First-principles data

DFT (r2SCAN) run on manganese metavanadate (space group P42/mnm) finished: enthalpy of formation = -2.4 eV/atom [observed: MnV2O6 (C2/m): formation enthalpy = -477.9 kcal/mol (powder, 298.15 K, from the elements, solution calorimetry)]
hybrid DFT (HSE06) run on hafnium nitride bromide (space group Pmmn) finished: enthalpy of formation = -1.8 eV/atom
DFT (r2SCAN) run on iron gallium germanide Fe3Ga2Ge (space group P6/mmm) finished: enthalpy of formation = -0.1 eV/atom
r²SCAN+U run on iron phosphate (space group C2/c) finished: enthalpy of formation = -2.2 eV/atom [observed: FePO4 (phase not stated): formation enthalpy = -1297 kJ/mol]
DFT (r2SCAN) run on MgInAlF6 (space group F-43m) finished: enthalpy of formation = -3.3 eV/atom
DFT (r2SCAN) run on CeYGa4 intermetallic (space group P6/mmm) finished: enthalpy of formation = -0.7 eV/atom
r²SCAN+rVV10 run on AlH3TeO6 (space group P1) finished: enthalpy of formation = -1.6 eV/atom
DFT (r2SCAN) run on RbScSiO4 (space group I-4) finished: enthalpy of formation = -3.1 eV/atom
DFT-PBE run on Y2CuO2Se2 (space group P-4m2) finished: enthalpy of formation = -2.2 eV/atom
r²SCAN+U run on BiMnO3 (space group Pnma) finished: enthalpy of formation = -1.7 eV/atom
DFT-PBE run on ScAl3O3N2 (space group R3m) finished: enthalpy of formation = -2.4 eV/atom
DFT (r2SCAN) run on rubidium copper tantalum sulfide Rb2CuTaS4 (space group Fddd) finished: enthalpy of formation = -1.3 eV/atom
DFT (r2SCAN) run on zirconium monoboride (space group Cmcm) finished: enthalpy of formation = -0.7 eV/atom
DFT-PBEsol run on YScPdCu intermetallic (space group P4/nmm) finished: enthalpy of formation = -0.6 eV/atom
DFT-PBE run on Cr3C2N (space group R-3m) finished: enthalpy of formation = -0.2 eV/atom
DFT (r2SCAN) run on Cu5Fe3S7 (space group R3) finished: enthalpy of formation = -0.4 eV/atom